First-principles data

formula & space group & case & functional & remark & result \\
\hline
otherwise H-covered Si(001)-2×1 & - & reaction Si(SiH3)4(g) → Si(SiH3)3* + SiH3* (dissociative adsorption) at the two atoms of one dimer (bare Si and bare Si), 2.36 nm² cell & r²SCAN+rVV10 & - & Δμ⊥ per cell (TS minus unreacted surface, positive toward vacuum) 0.20 e Å; change in the supercell's outward dipole moment upon forming the adsorbed products from the surface before the step 0.05 e Å \\
bare WC(0001), ending in W & - & ordered monolayer of the carboxylic acid C5H10O2 (R-COOH → RCOO* + ½ H2, R = butyl), 3.9 molecules per nm², 2 per cell & rev-vdW-DF2 & this kind of calculation missed its lab check; such tilts were far too large; a carboxylate has bent over, and binds through its carbon too & average tail tilt angle from the surface normal 56 ° \\
luzonite Ga0.75Al0.25As & P-43m, no. 215 & interstitial W (W_i), chemically ordered alloy & DD-RSH-CAM & a lower state may be missing; spin-orbit coupling matters here, and is left out; less sure for a partly filled d or f shell; a charge may not be stable; this method missed its lab check & (+3/+2) charge transition level above the VBM 0.07 eV; (+3/+2) charge transition level below the CBM 1.83 eV \\
the reaction Pt(acac)* + O* → Pt(CH3C(O)CHC(CH2)O)* + OH* on Pt(111) & - & acac: acetylacetonate & optB88-vdW//rev-vdW-DF2 & the same calculation in rev-vdW-DF2 missed its lab check; the barrier may be too low, as DFT didn't follow the whole path & ΔE‡ from the separately adsorbed reactants 1.12 eV \\
gaseous Mn(CF3)(CO)4 & - & name: tetracarbonyl(trifluoromethyl)manganese & ωB97M-V//ωB97X-D3(BJ) & not checked against measurements & IE_v 8.85 eV; anion VDE 2.82 eV \\
amorphous Ga-Zn oxide (Ga:Zn = 1:2) & - & Zn atom (bonded to 4 O; 2.06 Å from the defect) at an O vacancy (charge +2; the missing O was bonded to 1 Ga and 2 Zn; nearest metals Zn at 2.1 Å, Zn at 2.1 Å, Ga at 2.5 Å, Zn at 2.9 Å and Zn at 3.3 Å) & r2SCAN & not checked against measurements; a learned potential made the glass; includes a lasting rearrangement of the glass; without the cell's charged background, about 0.2 eV higher per unit of positive charge; with the core hole its sign may differ & Zn 1s binding energy shift in the initial-state approximation, relative to the Zn mean in the pristine film 0.06 eV; initial-state ΔBE(Zn 1s) vs. the same atom without the defect 0.12 eV \\
Rh & Fm-3m, no. 225 & germanium atoms randomly occupying rhodium lattice sites, c = 5.8/100 per lattice site, no phonons, direction-averaged & PBEsol + Kubo-Greenwood & - & ρ_res 21.2 micro-ohm cm; residual electrical resistivity normalized by defect concentration 3.7 μΩ cm per % of sites \\
CO2(ads) → CO(ads) + O(ads) on Si-terminated NiSi2(111) at a CO precoverage of 7.8 nm⁻² & - & 1.15 nm² surface supercell & rev-vdW-DF2 & the layer has a lower arrangement that the search missed; the barrier may be too high, as the path starts above the reactants' lowest state; the surface itself rearranges; the layer rearranges into a higher form than its reference, and a lower one may exist; the layer is metastable & TS C···O distance (bond cleavage) 1.85 Å; abs(ν_imag) at the TS, rigid slab 124 cm-1; net atomic Bader charges summed over the adsorbate in the transition state -1.52 e; ZPE correction to Ea,fwd -0.05 eV \\